{"compound": "Cu3Sn", "space_group": "P63/mmc", "method": "r2SCAN + Boltzmann transport", "remark": "this method missed its lab check", "phonon-limited resistivity at 373 K (along a) [μΩ cm]": 9.63, "phonon-limited resistivity at 373 K (along c) [μΩ cm]": 8.09, "phonon-limited resistivity at 373 K (averaged over directions) [μΩ cm]": 9.06}
{"compound": "NiGe2", "space_group": "#64", "system": "r²SCAN geometry, cell setting with c < b < a", "method": "r2SCAN + spin-orbit coupling + Boltzmann transport with a constant mean free path", "remark": "the same calculation in r2SCAN missed its lab check", "ordinary weak-field Hall coefficient at 295 K (negative if electron-like) (field along a) [×10⁻¹⁰ m³/C]": 4.13, "ordinary weak-field Hall coefficient at 295 K (negative if electron-like) (field along b) [×10⁻¹⁰ m³/C]": -1.11, "ordinary weak-field Hall coefficient at 295 K (negative if electron-like) (field along c) [×10⁻¹⁰ m³/C]": -1.62, "ordinary weak-field Hall coefficient at 295 K (negative if electron-like) (averaged over directions) [×10⁻¹⁰ m³/C]": 0.468}
{"compound": "MgO", "space_group": "#225", "system": "glide on (001) with slip vector 1/2[110], interlayer distance across the slip plane: 2.10 Å", "method": "r2SCAN meta-GGA", "remark": "not checked against measurements", "unstable stacking fault energy (relaxed only along the normal) [mJ/m²]": 2037, "fraction of the slip at the energy's maximum (relaxed only along the normal)": 0.5, "greatest restoring stress (relaxed only along the normal) [GPa]": 27.63}
{"compound": "Cl-doped amorphous Ga-Zn-O (one Cl_O, Ga:Zn = 5:1)", "system": "charge -1, as a chloride ion, with two electrons trapped near it, with Cl bonded to Ga at 2.40 Å, Ga at 2.47 Å", "method": "r2SCAN meta-GGA", "remark": "a learned potential made the glass", "highest harmonic wavenumber of the defect's atoms, with the host held [cm-1]": 269, "Bader charge of that Cl [e]": -0.67}
{"compound": "alpha-GaN", "system": "substitutional copper impurity at the gallium site (CuGa), ground-state configuration in each charge state", "method": "DD-r2SCAN", "remark": "not checked against measurements", "lowest principal value of the elastic dipole (positive if it expands the crystal) (charge -1, Fermi level at the valence band top) [eV]": 1.7, "middle principal value of the elastic dipole (positive if it expands the crystal) (charge -1, Fermi level at the valence band top) [eV]": 2.3, "highest principal value of the elastic dipole (positive if it expands the crystal) (charge -1, Fermi level at the valence band top) [eV]": 2.3}
{"compound": "polar orthorhombic (Pca21) ZrO2 with Er on 6.25% of the cation sites and compensating vacancies on 1.56% of the O sites", "system": "stress-free, one quasi-random Zr30Er2O63 cell, uniform polarization reversal through the tetragonal structure", "method": "r2SCAN+rVV10", "remark": "this method missed its lab check; real films switch at far lower fields", "intrinsic coercive field from the path's steepest slope (forward) [MV/cm]": 7.7, "intrinsic coercive field from the path's steepest slope (backward) [MV/cm]": 6.0}
{"compound": "β-Si3N4", "system": "carbon–boron complex (CSi–BSi), charge +1, spin 1, about Cs symmetry, nucleus: Si with 4 N at 1.70 to 1.81 Å, 1.81 Å from the atom with the most spin", "method": "DD-PBE0 on HSE06 geometries", "net spin on the atom (in its Voronoi cell) [electrons]": 0.005}
{"compound": "initially bare Si(111), with adatoms and rest atoms (2×2), after adsorbing 5.2 H per nm²", "system": "1.53 nm² cell", "method": "r2SCAN+rVV10", "remark": "a rebuilt layer, which a real surface needn't reach; this method missed its lab check on level shifts", "shift of the vacuum level from the unmodified surface (against the potential deep in the slab) [eV]": -0.12}